Crystal & Space group & Functional & G₀W₀ conduction-band complexity factor & Electron effective mass m* from single-shot GW along the axis of smallest mass [mₑ] & Maximum eigenvalue of the G0W0 electron effective mass tensor [mₑ] & Assured electron complexity factor (G0W0) & Assured m*$_{DOS}$,e (G₀W₀) [mₑ] \\
\hline
sillenite-type Bi$_{12}$TiO$_{20}$ & - & G0W0@r2SCAN & 2.1 & 1.00 & 1.00 & 2.1 & 1.67 \\
Na$_{4}$CdP$_{2}$ & P2$_{1}$/m & G0W0@r2SCAN & 1 & 0.10 & 0.24 & 1 & 0.15 \\
K$_{2}$NbSbO$_{6}$ & Fm$\bar{3}$m & G0W0@r2SCAN & 3 & 0.39 & 0.39 & 3 & 0.80 \\
NbS3-I & P-1 & G0W0@r2SCAN & 2.6 & 0.36 & 3.84 & 2.6 & 1.22 \\
MgPtS$_{3}$ & R$\bar{3}$ & G0W0@r2SCAN & 5.1 & 0.91 & 1.35 & 5.1 & 3.45 \\